Simulation summary

According to r2SCAN0, triclinic Zn$_3$CdAs$_4$O$_{14}$ (P1, #1) (remark: doubtful: it includes the strain energy of another functional's geometry) has an enthalpy of mixing ΔH$_{mix}$ from the P-1 end members Zn$_2$As$_2$O$_7$ and Cd$_2$As$_2$O$_7$ of 4.041 meV/atom.